Calculated properties

AlIn3Sb4 [No. 221] was studied in RPBE (remark: doubtful: it includes the strain energy of another functional's geometry), where its excess enthalpy over a mechanical mixture of Fm-3m InSb and Fm-3m AlSb equals 29.06 meV/atom.